DFT results

monoclinic Ge2Si3C3 (Pm), B_C defect (site 1 of 3), sublattice concentration 1/12 by DFT (r2SCAN) => a-axis lattice constant 4.811 Å, b lattice parameter 3.212 Å, lattice constant c 6.829 Å, mean distance between the dopant and the closest atom 1.671 Å, change in average atomic volume 1.283 %
trigonal Bi4As2S3 (P-3m1), Ge_As defect, sublattice concentration 1/8 by r²SCAN+D3(BJ) => a-axis lattice constant 4.097 Å, lattice constant c 16.16 Å, ⟨d_NN⟩ (dopant site, 6-fold coordination) 2.938 Å, change in average atomic volume -0.639 %
C49 HfSi2 (Cmcm), Ga substituting for Si (next to 6 Hf and 2 Si), 5% Ga by DFT (r2SCAN) => a-axis lattice constant 3.665 Å, b lattice parameter 14.60 Å, lattice constant c 3.647 Å, ⟨d_NN⟩ (dopant site, 8-fold coordination) 2.726 Å, change in average atomic volume 0.511 %
tetragonal intermetallic MgIr2In (P4/mmm) by DFT (r2SCAN) => a-axis lattice constant 4.448 Å, lattice constant c 3.184 Å
CaZnSn (F-43m) by DFT (r2SCAN) => a-axis lattice constant 6.661 Å
tetragonal magnesium copper gallium sulfide Mg2CuGaS4 (I-42m) by DFT (r2SCAN) => a-axis lattice constant 5.494 Å, lattice constant c 10.92 Å
tetragonal calcium ruthenium rhodium arsenide CaRuRhAs2 (I-4m2) by DFT (r2SCAN) => a-axis lattice constant 4.079 Å, lattice constant c 11.19 Å, mass per unit volume 7.029 g cm⁻³, average nearest-neighbor distance ⟨d_NN⟩ 2.590 Å, closest atom–atom distance 2.426 Å
tetragonal intermetallic BaIn2Ga2 (I4/mmm) by DFT (r2SCAN) => a-axis lattice constant 4.785 Å, lattice constant c 11.33 Å, mass per unit volume 6.481 g cm⁻³, average nearest-neighbor distance ⟨d_NN⟩ 2.887 Å, closest atom–atom distance 2.555 Å
monoclinic Ag2CO3, Ir_Ag defect, dopant: Ir, 12.5% by DFT (r2SCAN) => a-axis lattice constant 3.158 Å, b lattice parameter 9.690 Å, lattice constant c 5.030 Å, ⟨d_NN⟩ (dopant site, 3-fold coordination) 2.205 Å, change in average atomic volume 1.768 %
Ta2MnSe4 (P-1) by DFT (PBEsol) => a-axis lattice constant 3.422 Å, b lattice parameter 6.267 Å, lattice constant c 7.107 Å
tetragonal yttrium silicide YSi3 (I4/mmm), Sn_Si defect (site 2 of 2), sublattice concentration 1/24 by DFT (r2SCAN) => a-axis lattice constant 7.284 Å, lattice constant c 10.87 Å, ⟨d_NN⟩ (dopant site, 5-fold coordination) 2.736 Å, change in average atomic volume 2.147 %
cubic intermetallic FePd7 (Fm-3m), Ni_Fe defect, sublattice concentration 1/4 by DFT (r2SCAN) => a-axis lattice constant 7.768 Å, ⟨d_NN⟩ (dopant site, 12-fold coordination) 2.753 Å, change in average atomic volume -0.279 %